Computed values

Rb3FeO2 (P42/mnm) was studied in HSE, where its E_g^HSE06 equals 2.35 eV. Within r²SCAN+rVV10, CsLiBe2As2 (P-3m1) is found to have a computed band gap of 0.91 eV. BaIr2Sb2 (I4/mmm) was studied in r²SCAN+rVV10, where its crystallographic density D_x equals 10.36 g cm⁻³, its formation energy with respect to competing phases equals 81 meV atom⁻¹, its cohesive energy per atom equals 5.15 eV atom⁻¹ and its DOS(E_F) equals 0.54 per eV per atom. trigonal Nb3Co2Ni4Ga3 (P-3m1, No. 164) (no spin) was studied in GGA-PBE, where its B_0 equals 188 GPa.